[r²SCAN] V2CSn MAX phase in P63/mmc, (11-20) surface, 7.7 Å film: mean nearest-neighbour (NN) spacing = 2.185 angstrom, vertical distance between the film's topmost and bottommost nuclei = 6.689 angstrom, shortest interatomic distance = 1.928 angstrom